DFT results

When F$_8$HfZn$_2$ in No. 12 is calculated with DFT-r2SCAN, the splitting of the top two valence bands is 0.00 eV. When Ca3Pt2 in R-3 is calculated with DFT-r2SCAN, the ⟨q$_{Bader}$⟩(Ca) is 1.31 e and the ⟨q$_{Bader}$⟩(Pt) is -1.97 e. We ran DFT-r2SCAN on Cs$_3$LaN$_{18}$ in No. 2 and found that its effective mass of holes at 13° to the bc-plane normal is 7.7 m0 and its effective hole mass along a direction 15 degrees from the crystallographic b axis is 23 m0. When Ba$_5$Ge$_2$Sb in No. 140 is calculated with DFT-r2SCAN (remark: metallic, and in good metals electrons carry most of the heat), the Pugh ratio (K/G) is 1.59, the longitudinal elastic wave velocity (v$_l$) is 3.19 km/s, the shear sound velocity is 1.86 km/s, the mean acoustic wave velocity is 2.07 km/s, the Debye temperature T$_D$ is 181 K and the κ$_{ph}$,min is 0.33 W/(m K). When Cu$_3$PdZr$_4$ in No. 8 is calculated with DFT-r2SCAN, the real part of the dielectric function at 633 nm is -7.2 and the imaginary part of the relative permittivity at 633 nm is 20. We ran r2SCAN+U shifted to the HSE06 gap on NbNiO$_6$Rh in No. 102 and found that its computed energy difference ΔE (absorption onset minus band gap) is 0.00 eV, its E$_{onset}$ (direct absorption, α = 10/μm) is 1.19 eV, its α$_{dir}$(589 nm) is 45 per μm and its ideal solar conversion efficiency of a 0.5 micron thick PV cell without phonon-assisted absorption is 33.4 %. We ran DFT-r2SCAN on KO$_2$Rh in No. 194 and found that its ab-plane hole mass is 5.2 m0 and its hole effective mass along c is 5.9 m0. We ran DFT-r2SCAN on Hf5Co6Zn in Immm and found that its PDOS(E$_F$) of hafnium 5d orbitals per eV per atom of Hf is 0.35, its PDOS(E$_F$) of cobalt 3d orbitals per eV per atom of Co is 0.15 and its PDOS(E$_F$) of zinc 3d orbitals per eV per atom of Zn is 0.006. We ran DFT-r2SCAN on Ho$_3$O$_7$Ta in No. 20 (remark: 4f levels left out) and found that its band gap pressure coefficient is -0.7 meV/GPa, its computed hydrostatic deformation potential of the gap (dE_g/dlnV) is 0.11 eV and its bulk modulus (K) is 151 GPa. We ran DFT-r2SCAN on Co$_8$La$_3$Mg in No. 156 and found that its formation energy is 0.08 eV/atom. We ran DFT-r2SCAN on Na2TmSbS4 in P2/m (remark: 4f levels left out) and found that its computed bandgap is 1.80 eV. We ran DFT-HSE06 on BaBr$_6$In$_2$ in No. 146 and found that its computed smallest direct gap is 3.53 eV and its computed SOC-corrected band gap is 2.86 eV.